DFT results

Compound & Space group & Case & Theory & Workfunction [eV] \\
\hline
AlAg8(001) slab & I4/mmm & t_film = 8.1 Å & HISS & 4.20 \\
Sc5RhPd4 & P4/mmm & (110) surface, 9.2 Å film & HISS & 3.70 \\